DFT results

We ran optB88-vdW on rev-vdW-DF2 geometries on an ordered monolayer of the thiol C11H25NS (R-SH → RS* + ½ H2, R = 11-aminoundecyl) on clean nickel (111) surface (remark: not checked against measurements; a small difference, which magnifies errors) and found that its grafting energy per additional molecule between grafting densities of 3.85 and 4.81 nm⁻² (negative = favourable) is -3.0 eV and its grafting energy per additional molecule between grafting densities of 4.81 and 5.50 nm⁻² (negative = favourable) is -3.6 eV.
When an ordered monolayer of the amine C4H11N (R-NH2 → RNH2*, R = butyl) on adsorbate-free monoclinic ZrO2(001) surface is calculated with optB88-vdW on rev-vdW-DF2 geometries (remark: not checked against measurements; the surface may rebuild to a lower form; a small difference, which magnifies errors; at one density or more, includes a rearrangement of the surface), the grafting energy per additional molecule between grafting densities of 2.48 and 3.73 nm⁻² (negative = favourable) is -1.6 eV.
When an ordered monolayer of the carboxylic acid C19H38O2 (R-COOH → RCOO* + ½ H2, R = octadecyl) on clean palladium (111) surface is calculated with r2SCAN+rVV10 on rev-vdW-DF2 geometries (remark: not checked against measurements; r2SCAN+rVV10's magnetism here may be an artefact; a small difference, which magnifies errors), the grafting energy per additional molecule between grafting densities of 3.81 and 4.36 nm⁻² (negative = favourable) is -2.3 eV and the grafting energy per additional molecule between grafting densities of 4.36 and 5.09 nm⁻² (negative = favourable) is -0.6 eV.
When an ordered monolayer of the alcohol C12H26O (R-OH → RO* + ½ H2, R = dodecyl) on clean cobalt (0001) surface is calculated with rev-vdW-DF2 (remark: not checked against measurements; a small difference, which magnifies errors), the grafting energy per additional molecule between grafting densities of 3.81 and 4.76 nm⁻² (negative = favourable) is -1.8 eV and the grafting energy per additional molecule between grafting densities of 4.76 and 5.44 nm⁻² (negative = favourable) is -0.6 eV.
We ran optB88-vdW on rev-vdW-DF2 geometries on an ordered monolayer of the phosphonic acid C6H6F9O3P (R-PO(OH)2 → RPO3H* + ½ H2, R = 1H,1H,2H,2H-perfluorohexyl) on clean RuAl(110) surface (remark: not checked against measurements; r2SCAN+rVV10's magnetism here may be an artefact; a small difference, which magnifies errors) and found that its grafting energy per additional molecule between grafting densities of 2.28 and 2.66 nm⁻² (negative = favourable) is -2.5 eV and its grafting energy per additional molecule between grafting densities of 2.66 and 3.19 nm⁻² (negative = favourable) is -3.2 eV.
When an ordered monolayer of the phosphonic acid C6H2F5O3P (R-PO(OH)2 → RPO3H* + ½ H2, R = pentafluorophenyl) on clean NiAl(110) surface is calculated with r2SCAN+rVV10 on rev-vdW-DF2 geometries (remark: not checked against measurements; a small difference, which magnifies errors), the grafting energy per additional molecule between grafting densities of 2.89 and 3.46 nm⁻² (negative = favourable) is -2.6 eV and the grafting energy per additional molecule between grafting densities of 3.46 and 4.33 nm⁻² (negative = favourable) is -2.7 eV.
When an ordered monolayer of the thiol C6H6S (R-SH → RS* + H*, R = phenyl, H* on a surface anion) on bare tetragonal SrTiO3(001), TiO2-ended is calculated with r2SCAN+rVV10 on rev-vdW-DF2 geometries (remark: not checked against measurements; a small difference, which magnifies errors), the grafting energy per additional molecule between grafting densities of 2.20 and 3.30 nm⁻² (negative = favourable) is -1.3 eV.
When an ordered monolayer of the phosphonic acid C6H6F9O3P (R-PO(OH)2 → RPO3H* + ½ H2, R = 1H,1H,2H,2H-perfluorohexyl) on bare Ir(111) is calculated with rev-vdW-DF2 (remark: not checked against measurements; a thicker slab probably binds a little more strongly; a small difference, which magnifies errors), the grafting energy per additional molecule between grafting densities of 2.24 and 2.62 nm⁻² (negative = favourable) is -2.2 eV and the grafting energy per additional molecule between grafting densities of 2.62 and 3.14 nm⁻² (negative = favourable) is -2.5 eV.
When an ordered monolayer of the phosphonic acid C18H39O3P (R-PO(OH)2 → RPO3H* + ½ H2, R = octadecyl) on clean platinum (111) surface is calculated with rev-vdW-DF2 (remark: not checked against measurements; a small difference, which magnifies errors; at one density or more, includes a rearrangement of the surface), the grafting energy per additional molecule between grafting densities of 4.28 and 5.00 nm⁻² (negative = favourable) is -2.0 eV.
When an ordered monolayer of the carboxylic acid C8H8O2 (R-COOH → RCOO* + H*, R = benzyl, H* on a surface anion) on bare wurtzite ZnO(10-10) is calculated with rev-vdW-DF2 (remark: not checked against measurements; a small difference, which magnifies errors), the grafting energy per additional molecule between grafting densities of 2.39 and 2.98 nm⁻² (negative = favourable) is -2.0 eV and the grafting energy per additional molecule between grafting densities of 2.98 and 3.98 nm⁻² (negative = favourable) is -1.9 eV.
We ran r2SCAN+rVV10 on rev-vdW-DF2 geometries on an ordered monolayer of the amine C10H6F17N (R-NH2 → RNH2*, R = 1H,1H,2H,2H-perfluorodecyl) on bare Ag(111) (remark: not checked against measurements; a small difference, which magnifies errors) and found that its grafting energy per additional molecule between grafting densities of 2.32 and 2.78 nm⁻² (negative = favourable) is -1.7 eV and its grafting energy per additional molecule between grafting densities of 2.78 and 3.47 nm⁻² (negative = favourable) is -1.1 eV.
We ran r2SCAN+rVV10 on rev-vdW-DF2 geometries on an ordered monolayer of the phosphonic acid C18H39O3P (R-PO(OH)2 → RPO3H* + ½ H2, R = octadecyl) on clean titanium (0001) surface (remark: not checked against measurements; r2SCAN+rVV10's magnetism here may be an artefact; a small difference, which magnifies errors; at one density or more, a packing that reacted further is lower, so the layer may not last; at one density or more, without spin, though the layer may be magnetic; at one density or more, a packing with broken molecules is lower, so the layer may not last) and found that its grafting energy per additional molecule between grafting densities of 3.37 and 3.85 nm⁻² (negative = favourable) is -3.6 eV.